Computed values

We ran PBE0-D3(BJ)//ωB97X-D3(BJ) on gaseous ScCp2Br (name: bromobis(cyclopentadienyl)scandium) (remark: not checked against measurements) and found that its vertical ionisation energy (VIE) is 7.94 eV, its adiabatic ionization potential is 7.84 eV, its EA_v is 0.54 eV, its EA_adiab is 0.77 eV and its VDE (anion) is 0.81 eV. We ran r2SCAN + harmonic transition-state theory on a pristine Si-N bond near the interface of nitrided SiO2 on the Si(001) substrate (1.5 Å into the amorphous SiO2 from interface 1, total charge 0, reaction: Si-N + HCl → Si-Cl + H-N) (remark: one path at one site in one model; may include a change elsewhere in the stack; only H's modes are counted; no tunnelling; not checked against measurements) and found that its forward H/D kinetic isotope effect at 125 °C is 2.4, its forward H/D kinetic isotope effect at 400 °C is 1.9, its kH/kD for the reverse reaction at 125 °C is 4.1 and its kH/kD for the reverse reaction at 400 °C is 2.4. When gaseous TaF4(NiPr2)⁺ (doublet, cation of: (diisopropylamido)tetrafluorotantalum) is calculated with ωB97X-D3(BJ) (remark: the ion is at best metastable), the net atomic charge of tantalum in the Hirshfeld scheme is 1.01 e, the lowest F Hirshfeld atomic charge is -0.19 e, the highest Hirshfeld charge on any F atom is -0.14 e, the Hirshfeld charge of the NiPr₂ ligand is 0.64 e, the Hirshfeld atomic spin population of tantalum is 0.01 and the lowest Hirshfeld spin population among the fluorine atoms is 0.00. We ran r2SCAN ΔSCF on an O atom (neighbours Ga at 1.81 Å (which has 4 O), Ga at 1.84 Å (5 O), Zn at 2.06 Å (4 O)) in amorphous Ga-Zn oxide (Ga:Zn = 2:1) (defect-free, quenched sample 8) (remark: not checked against measurements; a learned potential made the glass) and found that its O 1s XPS binding energy shift vs. the mean over O atoms in the defect-free film is -0.10 eV. When the etch step *TiCl2 + *Cl → TiCl3(g) (the Ti is an adatom, and takes Cl from the terrace) on Ti(0001) with 3.4 Cl per nm² on its terrace (1.19 nm² cell) is calculated with r2SCAN+rVV10 (remark: not checked against measurements; r2SCAN+rVV10's magnetism here may be an artefact; the open-shell product is less sure), the overall energy barrier, desorption included (largest energy rise from any state to any later state) is 5.03 eV. We ran r²SCAN on planar-constrained hexagonal h-AlN with 16.7% of the cations replaced by Ca and 16.7% by Hf (clamped to the wurtzite phase's (0001) plane at -1% biaxial strain, one quasi-random Al32Ca8Hf8N48 cell) (remark: not checked against measurements) and found that its a-axis lattice parameter is 3.269 angstrom and its lattice parameter c is 4.759 angstrom. When the surface reaction NH2* + O* → NH* + OH* on an Si/Ti-terminated C54-TiSi2(131) slab in the a < b < c axis setting is calculated with optB88-vdW//rev-vdW-DF2 (remark: the same calculation in rev-vdW-DF2 missed its lab check; a much lower path may exist), the activation energy Ea (reference: reactants adsorbed separately) is 1.47 eV. We ran CCSD(T) with measured sublimation enthalpies on WF6 (g) + 3 HCHO (g) = W (s) + 3 CO (g) + 6 HF (g) and found that its ΔH(298 K) of reaction is 1.70 eV. We ran r²SCAN on an O atom (bonded to 2 In and 2 Zn; 3.61 Å from the defect) at an O vacancy holding one H (charge +1; as H on metal; the missing O was bonded to 2 In and 2 Zn; nearest metals Zn at 1.7 Å, In at 2.0 Å, In at 2.6 Å, Zn at 2.8 Å and Zn at 3.0 Å) in amorphous In-Ga-Zn oxide (In:Ga:Zn = 5:1:6) (remark: not checked against measurements; a learned potential made the glass; without the cell's charged background, about 0.2 eV higher per unit of positive charge; with the core hole its sign may differ) and found that its initial-state O 1s core-level binding energy shift relative to the O average in the defect-free film is 0.00 eV and its initial-state O 1s core-level shift (CLS) from the same atom's binding energy in the pristine structure is 0.18 eV. We ran RPBE+D4 on Ru on Al sites at the coincidence-matched interface of bilayer graphene with NiAl(110) (one solute atom per 1.04 nm², matched at 9:20 surface cells, rotated by 30°, graphene strained by 0.8% and -1.2%) (remark: the same calculation in r2SCAN missed its lab check; an idealized interface, with no sites tried inside the graphene) and found that its effect of solute on work of separation, per solute atom, Rice-Wang (positive = cohesion-enhancing, negative = embrittling), NiAl-side fracture surface carrying the solute is -0.01 eV. We ran r²SCAN on a missing oxygen atom near the interface of o-HfO2(100) on a-Al2O3 (0.8 Å into the orthorhombic HfO2 from interface 1, at a site bonded to 1 Al + 2 Hf) (remark: one site in one model; shallow levels aren't counted; a charge that is stable in HSE06 wasn't tried in r2SCAN) and found that its favoured charge state with the Fermi level at the valence band edge of orthorhombic HfO2 is 2 e and its preferred charge state with EF at the bottom of the conduction band of orthorhombic HfO2 is 0.00 e. When the reaction Ga-O + NH3 → Ga-NH2 + H-O of one molecule with one Ga-O bond in InGaZnO4 with an amorphous structure (at one 1.84 Å bond picked as typical, with the attacked Ga bonded to 4 O, and the leaving O to 2 Ga and 1 Zn at angles of 118° and 122° to the bond) is calculated with r2SCAN+rVV10 (remark: a learned potential made the glass; other bonds change too; rough, as the saddle's unstable mode wasn't resolved; the attacked bond doesn't fully break), the ZPE of the transition state minus that of the free gas and the empty glass is 0.05 eV. We ran r2SCAN+rVV10 on Ge on Te's site in Bi3SbTe6 (R-3m) (an ordered alloy, on the 6c site with 3 Bi neighbours at a mean 3.07 Å) and found that its Bader charge of the Ge atom in charge state +4 is 0.39 e and its Bader charge of the Ge atom in charge state -2 is -0.17 e. We ran HSE on a rhodium substitutional on cadmium (RhCd) in wurtzite cadmium monosulfide (P6_3mc, No. 186) (remark: less sure for a partly filled d or f shell) and found that its trap level Et − Ev (+/0) is 0.41 eV and its trap depth Ec − Et (+/0) is 1.82 eV. We ran RPBE on Ni substituting for Cu at the Σ5 (210)[001] symmetric tilt grain boundary in fcc Cu (one Ni atom per 0.14 nm² of boundary, pulled along its normal at 0 K with the lateral lattice held, 30-site bicrystal 3.6 Å across at its narrowest with boundaries 12 Å apart) (remark: not checked against measurements; the boundary hardly binds this guest, so it's unlikely to reach this coverage; too small to tell from the scatter between runs) and found that its change in peak tensile stress relative to the pristine grain boundary is -2.8 %. When an In atom (bonded to 5 O; 2.62 Å from the defect) at interstitial H (charge +1; as a hydroxyl; nearest metals In at 2.5 Å, In at 2.5 Å, In at 2.6 Å, In at 3.1 Å and Ga at 3.3 Å) in a-In–Ga–Zn–O with cation ratio In:Ga:Zn = 3:2:1 is calculated with LAK on r2SCAN geometries (remark: such values missed their lab check, which had only other elements; a learned potential made the glass), the quadrupole coupling constant C_Q of ¹¹⁵In is 241 MHz.